Relaxed structures from a DFT study of Si on P's site at the P core of the 90° Shockley partial in InP (F-43m)

They can include metastable forms and reference structures, such as a clean host or a free molecule. Learned potentials proposed many of the starting structures, and made any amorphous part.

The defect in the dipole's cell (In288P287Si, charge -1), relaxed in r2SCAN:
576
Lattice="20.4103 -20.5032 0.021 22.9027 20.5032 -0.0398 0 0 16.707" pbc="T T T"
P 11.416 -10.665 0.023
P 21.14 -7.26 0.002
P 28.305 -7.264 0
In 8.951 -6.365 0.016
In 23.549 -6.395 -0.001
In 30.706 -6.427 0.021
P 30.788 -3.863 0.007
P 37.694 -3.941 0.003
P 8.85 -3.809 0.015
P 23.7 -3.835 -0.005
In 3.961 -2.975 0.006
In 18.932 -2.986 -0.004
In 1.104 0.429 0.003
In 8.183 0.406 0.034
P 36.897 2.945 -0.013
P 22.07 2.989 -0.012
In 17.376 3.897 -0.007
In 24.488 3.865 -0.016
In 39.293 3.853 -0.022
P 17.442 6.44 0.003
P 24.602 6.421 -0.007
In 34.299 7.247 -0.017
In 19.834 7.28 -0.006
In 27.027 7.264 -0.004
P 12.648 9.786 -0.015
P 19.843 9.83 0.003
P 27.054 9.828 -0.006
In 15.042 10.621 0.031
In 22.238 10.694 -0.01
In 29.475 10.688 0.006
P 22.182 13.251 -0.015
P 29.439 13.252 -0.015
In 17.392 14.019 -0.002
In 24.587 14.107 -0.021
In 19.634 17.497 -0.03
P 3.529 -0.438 0.067
In 31.877 3.785 0.1
P 31.868 6.381 0.057
P 15.006 13.167 0.087
In 14.545 0.591 0.195
In 33.195 -3.087 0.294
P 33.946 -0.634 0.914
In 12.055 0.593 1.461
P 36.018 -0.644 1.751
P 12.753 -3.717 1.928
In 12.672 -6.296 2.03
P 30.062 -0.491 2.002
In 25.394 0.448 1.986
In 40.842 0.45 2.039
P 11.424 3.037 2.011
In 6.754 3.897 2.03
In 13.786 3.939 2.045
In 9.064 7.281 2.028
P 22.838 20.059 2.048
P 17.634 -17.504 2.094
In 20.039 -16.646 2.098
P 19.914 -14.091 2.093
P 27.082 -14.059 2.066
In 15.022 -13.271 2.093
In 22.319 -13.239 2.091
P 15.034 -10.688 2.092
P 22.287 -10.681 2.088
P 29.448 -10.681 2.076
In 31.859 -9.901 2.087
In 10.215 -9.76 2.114
In 17.46 -9.826 2.093
In 24.686 -9.818 2.088
P 31.846 -7.364 2.091
P 17.518 -7.258 2.098
P 24.724 -7.263 2.085
P 10.231 -7.172 2.103
In 19.944 -6.405 2.091
In 27.124 -6.417 2.083
P 27.233 -3.859 2.073
P 5.22 -3.812 2.107
P 20.101 -3.844 2.096
In 36.519 -3.152 2.109
In 22.526 -2.966 2.078
In 29.63 -3.029 2.089
In 7.644 -2.913 2.141
In 15.28 -2.929 2.058
P 15.907 -0.443 2.116
P 22.951 -0.427 2.056
In 4.781 0.433 2.131
In 18.28 0.423 2.106
P 4.391 2.979 2.07
P 18.505 2.98 2.081
P 25.695 2.996 2.066
In 35.536 3.707 2.065
In 28.151 3.827 2.072
In 20.897 3.853 2.081
P 35.503 6.313 2.063
P 21.006 6.41 2.084
P 28.24 6.398 2.085
P 13.84 6.472 2.08
In 16.246 7.259 2.092
In 23.407 7.28 2.082
In 30.673 7.258 2.135
P 16.246 9.803 2.115
P 23.437 9.84 2.082
P 30.7 9.84 2.103
In 18.636 10.658 2.094
In 25.849 10.699 2.08
P 18.586 13.209 2.097
P 25.811 13.262 2.072
In 20.97 14.087 2.077
In 28.227 14.131 2.076
P 20.836 16.642 2.059
In 23.222 17.513 2.05
In 34.229 -6.548 2.225
P 7.234 -0.374 2.252
P 33.023 2.892 2.271
P 34.171 -4.016 2.414
In 32.373 0.42 2.646
P 12.319 -0.419 3.853
In 28.84 0.435 4.032
In 37.078 0.423 3.992
In 11.644 -2.884 4.087
P 26.452 -0.436 4.127
P 39.562 -0.438 4.059
P 14.921 2.97 4.118
P 36.846 2.968 4.145
P 7.875 3.106 4.14
In 39.283 3.835 4.129
In 10.266 3.938 4.11
P 10.256 6.48 4.118
P 24.435 16.651 4.143
In 19.637 17.527 4.136
P 21.232 -17.516 4.184
In 23.63 -16.658 4.184
P 16.272 -14.106 4.178
P 23.507 -14.104 4.179
In 18.692 -13.249 4.178
In 25.901 -13.249 4.172
P 11.418 -10.681 4.194
P 18.675 -10.687 4.176
P 25.855 -10.697 4.174
In 28.252 -9.87 4.168
In 13.831 -9.771 4.171
In 21.089 -9.831 4.175
P 21.141 -7.272 4.174
P 28.25 -7.329 4.173
P 13.86 -7.184 4.151
In 30.663 -6.589 4.185
In 16.31 -6.367 4.182
In 23.546 -6.401 4.17
In 9.03 -6.234 4.194
P 30.642 -4.067 4.164
P 37.706 -3.912 4.213
P 16.432 -3.803 4.189
P 23.69 -3.845 4.165
P 9.065 -3.627 4.199
In 3.936 -2.986 4.184
In 18.9 -2.967 4.177
In 26.097 -2.981 4.159
P 3.535 -0.444 4.175
P 19.364 -0.436 4.234
In 1.13 0.435 4.152
In 14.716 0.397 4.192
In 21.794 0.436 4.174
P 22.08 2.987 4.165
P 29.352 2.955 4.182
In 17.309 3.827 4.16
In 24.496 3.859 4.155
P 17.408 6.386 4.179
P 24.613 6.422 4.165
P 31.874 6.356 4.244
In 19.803 7.247 4.171
In 34.307 7.23 4.158
In 12.653 7.286 4.168
In 27.034 7.285 4.166
P 12.641 9.825 4.174
P 19.828 9.803 4.177
P 27.078 9.856 4.166
In 15.052 10.607 4.213
In 22.223 10.678 4.17
In 29.499 10.745 4.179
P 22.173 13.235 4.164
P 29.506 13.326 4.161
In 17.395 14.038 4.192
In 24.575 14.096 4.157
In 31.854 3.772 4.342
P 15.029 13.144 4.268
In 8.358 0.587 4.381
In 32.93 -3.123 4.487
P 32.255 -0.637 5.129
In 10.843 0.587 5.65
P 30.175 -0.63 5.948
P 36.121 -0.503 6.142
In 40.813 0.434 6.149
In 29.587 -3.123 6.239
In 25.363 0.463 6.243
P 11.43 3.036 6.174
In 20.882 3.839 6.247
In 13.82 3.854 6.221
In 28.126 3.857 6.242
P 13.835 6.411 6.237
In 9.067 7.276 6.22
P 25.8 13.247 6.244
In 28.214 14.113 6.242
P 20.832 16.653 6.229
In 23.22 17.525 6.229
P 22.846 20.075 6.195
P 17.598 -17.516 6.263
In 20.015 -16.661 6.267
P 19.9 -14.103 6.27
P 27.083 -14.065 6.274
In 22.308 -13.251 6.268
In 15.067 -13.227 6.268
P 15.05 -10.658 6.256
P 22.277 -10.691 6.267
P 29.45 -10.68 6.259
In 31.854 -9.878 6.287
In 10.216 -9.769 6.281
In 17.476 -9.817 6.263
In 24.675 -9.828 6.259
P 17.529 -7.256 6.256
P 24.708 -7.274 6.262
P 31.845 -7.338 6.298
P 10.23 -7.179 6.278
In 19.953 -6.405 6.26
In 27.111 -6.447 6.264
In 12.67 -6.302 6.263
P 27.192 -3.895 6.26
P 5.199 -3.838 6.264
P 20.107 -3.85 6.254
P 12.741 -3.717 6.269
In 22.531 -2.976 6.256
In 36.505 -3.049 6.28
In 7.612 -2.919 6.265
In 15.248 -2.915 6.3
P 6.99 -0.431 6.315
P 22.956 -0.438 6.26
In 4.621 0.426 6.298
In 18.12 0.428 6.307
P 4.385 2.984 6.258
P 18.478 2.974 6.254
P 25.684 3.007 6.252
In 35.637 3.838 6.278
In 6.758 3.888 6.257
P 20.998 6.399 6.258
P 28.23 6.419 6.262
P 35.552 6.402 6.254
In 16.231 7.24 6.27
In 23.401 7.269 6.251
In 30.664 7.27 6.307
P 16.243 9.788 6.298
P 23.432 9.829 6.256
P 30.697 9.846 6.271
In 18.635 10.644 6.267
In 25.843 10.686 6.253
P 18.594 13.195 6.27
In 20.971 14.095 6.25
In 34.238 -6.532 6.368
P 15.659 -0.379 6.416
P 33.218 2.938 6.435
P 34.19 -3.99 6.487
In 33.839 0.462 6.83
P 10.573 -0.436 8.027
In 29.133 0.439 8.192
In 37.353 0.405 8.178
In 25.894 -13.2 8.345
P 25.873 -10.651 8.348
In 28.278 -9.819 8.345
P 13.893 -7.232 8.328
In 16.333 -6.398 8.35
P 16.485 -3.844 8.345
P 23.696 -3.837 8.348
In 18.93 -2.988 8.349
In 26.104 -2.957 8.342
In 11.27 -2.904 8.259
P 19.365 -0.455 8.343
P 39.742 -0.453 8.283
P 26.643 -0.43 8.258
In 21.768 0.44 8.327
P 7.933 2.982 8.323
P 22.063 2.989 8.339
P 29.384 2.981 8.307
P 14.999 3.103 8.334
In 10.293 3.892 8.274
In 17.375 3.896 8.348
In 24.478 3.867 8.335
In 39.287 3.85 8.327
P 10.254 6.44 8.3
P 24.597 6.423 8.345
In 12.656 7.245 8.325
In 19.833 7.279 8.349
P 12.648 9.787 8.338
P 27.051 9.832 8.346
In 22.237 10.694 8.345
P 22.182 13.252 8.34
P 29.437 13.255 8.338
In 24.586 14.107 8.334
P 24.453 16.664 8.317
In 19.635 17.495 8.325
P 21.221 -17.519 8.355
In 23.616 -16.657 8.36
P 16.276 -14.092 8.363
P 23.511 -14.097 8.356
In 18.695 -13.239 8.361
P 11.414 -10.67 8.376
P 18.673 -10.677 8.358
In 13.84 -9.803 8.353
In 21.088 -9.824 8.355
P 21.137 -7.263 8.355
P 28.304 -7.265 8.353
In 8.95 -6.365 8.369
In 23.547 -6.398 8.352
In 30.705 -6.43 8.376
P 30.783 -3.866 8.363
P 37.69 -3.931 8.357
P 8.85 -3.809 8.368
In 3.962 -2.974 8.361
P 3.53 -0.437 8.42
In 1.104 0.429 8.357
In 8.183 0.407 8.387
P 36.874 2.937 8.351
P 17.442 6.439 8.358
P 31.877 6.363 8.39
In 34.304 7.245 8.351
In 27.019 7.27 8.352
P 19.843 9.83 8.358
In 15.043 10.622 8.385
In 29.47 10.692 8.36
P 15.007 13.169 8.441
In 17.391 14.025 8.352
In 14.545 0.59 8.548
In 31.866 3.78 8.463
In 33.187 -3.085 8.643
P 33.93 -0.618 9.261
In 12.055 0.593 9.815
P 36.002 -0.627 10.107
P 12.753 -3.718 10.28
In 25.389 0.448 10.343
P 17.632 -17.504 10.439
In 20.038 -16.646 10.445
P 19.913 -14.092 10.445
P 27.081 -14.06 10.419
In 22.318 -13.24 10.443
P 15.034 -10.688 10.448
P 22.286 -10.682 10.44
P 29.448 -10.682 10.429
In 31.859 -9.903 10.44
In 17.46 -9.826 10.449
In 24.685 -9.82 10.44
P 31.845 -7.366 10.445
P 24.722 -7.265 10.438
In 19.944 -6.405 10.445
In 27.122 -6.419 10.437
In 12.672 -6.297 10.383
P 27.229 -3.862 10.427
P 20.1 -3.845 10.449
In 22.525 -2.967 10.432
In 29.627 -3.034 10.449
In 15.28 -2.929 10.411
P 30.057 -0.497 10.355
P 22.947 -0.428 10.409
In 40.842 0.45 10.397
P 4.391 2.979 10.424
P 11.424 3.037 10.365
P 18.505 2.979 10.435
P 25.692 2.995 10.407
In 35.531 3.708 10.447
In 28.147 3.827 10.42
In 6.754 3.896 10.384
In 13.786 3.939 10.399
In 20.897 3.852 10.436
P 35.503 6.313 10.428
P 21.006 6.409 10.439
P 28.241 6.397 10.43
P 13.84 6.473 10.434
In 9.064 7.28 10.381
In 16.246 7.259 10.446
In 23.407 7.28 10.438
P 23.437 9.84 10.436
P 30.702 9.832 10.444
In 18.636 10.659 10.447
In 25.848 10.699 10.436
P 18.586 13.21 10.448
P 25.811 13.262 10.426
In 20.969 14.087 10.431
In 28.227 14.131 10.431
P 20.836 16.642 10.414
In 23.222 17.514 10.404
P 22.838 20.059 10.4
In 15.022 -13.272 10.456
In 10.214 -9.762 10.47
P 17.517 -7.258 10.452
P 10.231 -7.173 10.455
P 5.22 -3.812 10.46
In 36.511 -3.139 10.462
In 7.644 -2.913 10.494
P 15.907 -0.443 10.469
In 4.781 0.432 10.485
In 18.28 0.422 10.459
In 30.678 7.248 10.487
P 16.246 9.804 10.469
In 34.226 -6.545 10.576
P 7.235 -0.374 10.605
P 33.016 2.894 10.587
P 34.166 -4.011 10.762
In 32.359 0.423 11.02
P 12.319 -0.419 12.207
In 11.644 -2.884 12.441
P 39.561 -0.437 12.413
In 28.834 0.441 12.384
In 37.076 0.436 12.373
P 21.228 -17.516 12.534
In 23.627 -16.659 12.537
P 16.279 -14.101 12.535
P 23.505 -14.105 12.532
In 25.899 -13.252 12.525
In 18.695 -13.246 12.532
P 11.419 -10.678 12.547
P 18.679 -10.684 12.53
P 25.852 -10.7 12.527
In 28.248 -9.875 12.522
In 13.831 -9.766 12.526
In 21.091 -9.83 12.529
P 21.142 -7.271 12.527
P 28.244 -7.336 12.527
P 13.861 -7.18 12.504
In 30.657 -6.601 12.539
In 16.311 -6.364 12.536
In 23.547 -6.401 12.524
In 9.03 -6.235 12.547
P 30.634 -4.084 12.518
P 16.433 -3.801 12.542
P 23.69 -3.845 12.519
In 3.936 -2.987 12.539
In 18.9 -2.966 12.531
In 26.095 -2.982 12.514
P 3.535 -0.445 12.528
P 26.449 -0.438 12.48
In 1.13 0.435 12.506
In 14.716 0.397 12.546
In 21.795 0.436 12.529
P 14.922 2.97 12.472
P 22.085 2.987 12.517
P 29.337 2.956 12.512
P 36.866 2.979 12.506
P 7.874 3.105 12.494
In 17.31 3.827 12.515
In 39.29 3.838 12.479
In 10.265 3.937 12.464
In 24.504 3.856 12.507
P 17.409 6.386 12.533
P 24.618 6.42 12.517
P 10.256 6.479 12.472
In 19.804 7.247 12.526
In 34.3 7.231 12.528
In 12.653 7.286 12.521
In 27.041 7.279 12.52
P 12.64 9.824 12.527
P 19.829 9.803 12.53
P 27.081 9.851 12.518
In 22.223 10.677 12.525
In 29.504 10.736 12.529
P 22.173 13.235 12.518
P 29.508 13.319 12.512
In 17.393 14.039 12.542
In 24.575 14.095 12.512
P 24.435 16.65 12.497
In 19.635 17.529 12.49
P 37.705 -3.912 12.558
P 9.065 -3.628 12.552
P 19.364 -0.435 12.587
P 31.869 6.351 12.58
In 15.05 10.611 12.565
P 15.026 13.148 12.619
In 8.357 0.587 12.734
In 31.856 3.751 12.714
In 32.919 -3.131 12.836
P 32.271 -0.663 13.472
In 10.843 0.586 14.004
P 30.186 -0.633 14.286
P 36.117 -0.528 14.502
In 40.813 0.436 14.504
P 11.43 3.036 14.528
P 22.846 20.075 14.549
P 17.602 -17.514 14.616
In 20.016 -16.66 14.621
P 19.902 -14.101 14.624
P 27.081 -14.066 14.627
In 15.075 -13.205 14.622
In 22.309 -13.25 14.622
P 22.278 -10.69 14.621
P 29.449 -10.682 14.613
P 15.062 -10.638 14.61
In 31.853 -9.88 14.642
In 10.217 -9.766 14.635
In 17.484 -9.805 14.617
In 24.676 -9.828 14.612
P 24.708 -7.274 14.616
P 10.231 -7.177 14.632
P 17.535 -7.247 14.609
In 19.958 -6.4 14.614
In 27.111 -6.447 14.618
In 12.671 -6.299 14.617
P 27.194 -3.894 14.614
P 5.199 -3.842 14.617
P 20.11 -3.845 14.608
P 12.742 -3.714 14.622
In 29.588 -3.119 14.589
In 36.51 -3.057 14.632
In 22.533 -2.973 14.61
In 7.611 -2.92 14.618
P 22.959 -0.437 14.615
In 25.367 0.463 14.599
P 4.381 2.984 14.611
P 18.483 2.975 14.608
P 25.688 3.007 14.605
In 20.889 3.838 14.601
In 28.137 3.85 14.595
In 35.599 3.848 14.63
In 6.755 3.887 14.61
In 13.82 3.854 14.575
P 13.835 6.411 14.591
P 21.001 6.399 14.611
P 28.238 6.415 14.614
P 35.578 6.426 14.607
In 16.23 7.241 14.623
In 9.065 7.275 14.573
In 23.406 7.266 14.604
P 23.435 9.827 14.609
P 30.701 9.843 14.623
In 18.635 10.644 14.619
In 25.847 10.683 14.606
P 18.593 13.194 14.62
P 25.802 13.244 14.597
In 20.97 14.095 14.603
In 28.216 14.108 14.594
P 20.832 16.653 14.581
In 23.218 17.525 14.582
P 31.844 -7.342 14.652
In 34.235 -6.529 14.722
In 15.248 -2.913 14.653
P 6.989 -0.432 14.668
In 4.62 0.426 14.651
In 18.122 0.429 14.661
In 30.677 7.262 14.657
P 16.242 9.789 14.65
P 34.189 -3.992 14.837
P 15.661 -0.377 14.769
Si 33.201 2.948 14.787
In 33.85 0.493 15.187
P 10.572 -0.436 16.381
In 37.35 0.412 16.522
In 29.151 0.453 16.536
In 11.27 -2.904 16.613
P 39.741 -0.453 16.636
P 26.655 -0.428 16.612
In 10.292 3.892 16.627
P 21.219 -17.519 16.711
In 23.614 -16.656 16.715
P 16.283 -14.087 16.713
P 23.51 -14.096 16.71
In 18.699 -13.236 16.715
In 25.894 -13.2 16.699
P 18.677 -10.673 16.711
P 25.873 -10.651 16.702
In 13.84 -9.798 16.705
In 21.091 -9.821 16.709
In 28.278 -9.818 16.699
P 13.895 -7.227 16.682
In 16.335 -6.395 16.703
P 16.486 -3.841 16.698
In 26.107 -2.952 16.694
P 19.367 -0.453 16.697
In 21.771 0.441 16.681
P 7.932 2.982 16.676
P 29.375 2.993 16.68
P 15.001 3.104 16.687
P 10.254 6.439 16.654
In 12.655 7.245 16.679
P 24.453 16.663 16.669
